First-principles data

* Ni2Ga2Ge (P-3m1): r2SCAN Fermi-level DOS projected onto Ni 3d orbitals (per eV per Ni atom) 0.30, Fermi-level DOS projected onto Ga 4s orbitals (per eV per Ga atom) 0.065, Fermi-level DOS projected onto Ga 4p orbitals (per eV per Ga atom) 0.13, Fermi-level DOS projected onto Ge 4s orbitals (per eV per Ge atom) 0.085, Fermi-level DOS projected onto Ge 4p orbitals (per eV per Ge atom) 0.22